At the VASP (PBEsol, Makov-Payne) level, threefold-coordinated oxygen vacancy adjacent to Sc in HfO₂ at Δμ(O) = −4 eV (remark: Fermi level 2 eV below the conduction edge) shows a formation energy (E_form) of 1.07 eV.